Q: What does GGA-PBEsol give for SrCu₂GeP [I4mm, No. 107]?
A: The density of states N(E) averaged over approximately EF ± 0.2 eV is 0.244 states/eV per atom, the isotropic shear modulus μ (Hill approximation) is 59.17 GPa, the Young's modulus (Voigt–Reuss–Hill average) is 145.6 GPa, the elastic stiffness constant C11 is 170.5 GPa, the elastic stiffness constant C12 is 40.60 GPa and the elastic stiffness constant C13 is 58.44 GPa.

Q: What does HSE06 give for YNi₂GeP [I4mm, No. 107]?
A: The density of states N(E) averaged over approximately EF ± 0.2 eV is 0.315 states/eV per atom.

Q: What does GGA-PBEsol give for Nb₅As₂P₃ [P-6m2, No. 187]?
A: The density of states N(E) averaged over approximately EF ± 0.2 eV is 0.242 states/eV per atom, the isotropic shear modulus μ (Hill approximation) is 115.8 GPa, the Young's modulus (Voigt–Reuss–Hill average) is 288.5 GPa, the elastic stiffness constant C11 is 266.4 GPa, the elastic stiffness constant C12 is 110.2 GPa and the elastic stiffness constant C13 is 151.2 GPa.

Q: What does BLYP give for Mg₂Y₂LuIn [P-3m1, No. 164] (-0.75% isotropic strain within the (0001) plane)?
A: The mean atomic volume is 26.9 Å^3/atom.

Q: What does OFR2 give for Cd₃ZnSeTe₃ [Pmm2, No. 25]?
A: The mh* (harmonic average over directions) is 0.196 m_e.

Task: estimate the BEEF-vdW result for HfRhAu₂ [P4/mmm, No. 123].
Answer: Debye temperature from elastic wave velocities 210.1 K

Q: What does HSE03 give for Ni4Zn3Al [I4/mmm]?
A: The wavenumber of the lowest-lying optical phonon at the Brillouin zone centre (negative if imaginary) is 156.3 cm^-1.

Q: What does GGA-PBEsol give for InAl₃N₃P [Pm, No. 6]?
A: The mean atomic volume is 13.7 Å^3/atom.

Q: What does MACE-MPA-0 (machine-learned potential) give for Ti₂PtPd [P4/mmm, No. 123]?
A: The isotropic shear modulus μ (Hill approximation) is 50.23 GPa, the Young's modulus (Voigt–Reuss–Hill average) is 137.5 GPa, the elastic stiffness constant C11 is 208.9 GPa, the elastic stiffness constant C12 is 146.4 GPa, the elastic stiffness constant C13 is 152.7 GPa and the elastic stiffness constant C33 is 268.9 GPa.

Task: estimate the PBEsol+D3(BJ) result for Ga₂AlNAs₂ [Cm, No. 8].
Answer: calculated VBM–CBM gap 0.00 eV

Task: estimate the r²SCAN result for InGa₂Sb₃ [I-4m2, No. 119] (external pressure of 2 GPa).
Answer: ΔV/V0 -3.597 %

Task: estimate the mBEEF result for Ba₂OsBiO₆ [R-3, No. 148] (external pressure of 1.5 GPa) (remark: not the ground state).
Answer: net magnetic moment μ 0.30 μB/atom